DFT results

With r2SCAN with HSE06 band edges, we obtain for interstitial Co in HfSiO4 (I41/amd) (remark: a lower state may be missing) a zero-phonon transition energy for electron capture by the q = +2 defect of 4.41 eV, a lattice relaxation energy for electron capture by the +2 charge state of 1.08 eV, a mean phonon energy ħω for electron capture at q = +2 of 69 meV, a lower bound on the electron–phonon coupling strength (Huang–Rhys S) for electron capture at defect charge +2 of 15.5, a classical energy barrier to non-radiative electron capture by the defect in charge state +2 of 2.57 eV and a luminescence band width at 300 K for capture of an electron by the defect with charge +2 of 0.69 eV.

Calculations on a surface Ge atom (bonded to H and 2 Ge, and to N of the adsorbate; level with the adsorbate-free surface's top heavy atom) beside reacted NF3 (split into F2N (on Ge) and F (on Ge)) on Ge(100)-(2×1), with one H on each dimer atom (coverage 0.78 per nm²) with r2SCAN on r2SCAN+rVV10 geometries (remark: other products may be lower) yield an atoms-in-molecules (AIM) charge on Ge in the ground state of 0.79 e and a QTAIM charge of Ge in the presence of the core hole, including the hole's charge of 0.61 e.

Calculations on Al substituting for Si at the tetragonal WSi$_2$(110)/N-terminated TiN(111) coincidence interface (one solute atom per 0.71 nm², matched at 4:9 surface cells, rotated by 0.2°, TiN strained by 1.2% and 0.4%) with DFT (r2SCAN) (remark: not checked against measurements; an idealized interface, with no sites tried inside the TiN) yield a ΔE$_{seg}$ for the lowest-energy segregation site, bulk WSi$_2$ substitutional reference (negative = attractive) of -0.66 eV.

Calculations on polar orthorhombic Hf$_{0.25}$Zr$_{0.75}$O$_2$ (space group 29) with cation-site Mg at 6.25% and compensating O vacancies on 3.12% of the O sublattice (stress-free, one quasi-random Zr23Hf7Mg2O62 cell) with DFT (r2SCAN) (remark: not checked against measurements) yield an orientationally averaged ε$_∞$ of 4.81.

Calculations on a random atom in amorphous In-Ga-Zn-O (In:Ga:Zn = 3:2:1) (defect-free) with HSE06 ΔSCF on r2SCAN geometries (remark: not checked against measurements; a learned potential made the glass) yield an average Zn 2p chemical shift from the mean zinc binding energy in the defect-free film (16 sites) of -0.01 eV, a Zn 2p BE shift vs. the defect-free film's Zn mean (lowest of 16 sites) of -0.47 eV, an E$_b$(Zn 2p, highest of 16 sites) − E$_b$(Zn 2p, defect-free film mean) of 0.33 eV, a Zn 2p XPS BE shift variability between sites (1 SD, n = 16) of 0.21 eV, a Zn 2p BE shift vs. the defect-free film's Zn mean (average of the 9 sites with 4 O as bonded neighbors) of 0.10 eV and a Zn 2p BE shift vs. the defect-free film's Zn mean (average of the 6 sites with 5 O as bonded neighbors) of -0.18 eV.

Calculations on an aluminum dopant on a boron site in hafnium diboride (#191) (rich limits set by the pure elements or spontaneous vacancies, ignoring other compounds) with DFT (r2SCAN) (remark: not checked against measurements; may not be converged with the cell's size) yield a heat of solution of bulk aluminum at the Hf-rich limit of 2.27 eV and a heat of solution of bulk aluminum at the B-rich limit of 3.88 eV.

With DFT (r2SCAN), we obtain for Hf$_{0.5}$Zr$_{0.5}$O$_2$:Mg,W (6.25 and 6.25 cat%, respectively) in the monoclinic P21/c phase (stress-free, one quasi-random Hf14Zr14Mg2W2O64 cell) (remark: not checked against measurements) a ΔE vs. Pca2_1 of -48.6 meV per formula unit.

Calculations on a complex of a germanium dopant on a silicon site and a carbon dopant on a silicon site in beta-trisilicon tetranitride (charge +1, spin 1/2, about C1 symmetry, nucleus: N with 2 Si at 1.72 to 1.73 Å, with the most spin) with DD-PBE0 on HSE06 geometries yield an isotropic part of the nitrogen-14 hyperfine tensor of 24.2 MHz, an axial part b of the ¹⁴N hyperfine interaction (A∥ = a$_{iso}$ + 2b) of 37.3 MHz, a ¹⁴N nuclear quadrupole coupling constant of 5.08 MHz and a spin-up minus spin-down electron count in the atom's Voronoi cell of 0.782 electrons.

Calculations on an extra Li atom in amorphous MoN (relaxed from the largest voids, mean over sites) with DFT (r2SCAN) (remark: a learned potential made the glass) yield a Bader effective charge of Li at its stable site, positive for electron loss of 0.87 e, a volume enclosed by the zero-flux surfaces around Li at its equilibrium site of 2.9 Å^3, a local moment on the Li atom at its resting site of 0 μB and a relaxed NN distance around Li of 1.99 Å.

Calculations on CH$_3$OH on Ru(0001) precovered with C8H12 (1,5-cyclooctadiene) at 1.3 per nm² (1.59 nm² cell, cod: 1,5-cyclooctadiene) with rev-vdW-DF2 (remark: this method missed its lab check on clean surfaces; the clean surface's cell may differ in width) yield an E$_{ads}$ − E$_{ads}$(clean surface), positive if weaker of 0.15 eV.

With DFT (r2SCAN), we obtain for V_Si with 3 H atoms added, near the interface of Si$_2$N$_2$O on Si(001) (3.5 Å into the Si from interface 1) (remark: one site in one model; one charge is only metastable; includes a wider rearrangement of the stack; an unsure charge correction; the same calculation in HSE06 missed its lab check) a trap energy E$_T$ − E$_V$ for the 0/-1 transition, referenced to the Si valence band of 1.06 eV.

With r2SCAN on HSE06 geometries, we obtain for Hf on Zr's site next to Ti on Zr's site in monoclinic ZrO2 (P21/c) (charge -2, spin 1, about C1 symmetry, nucleus: Ti with 7 O at 2.15 to 2.34 Å, part of the defect and with the most spin) a spin-up minus spin-down electron count in the atom's Voronoi cell of 1.462 electrons.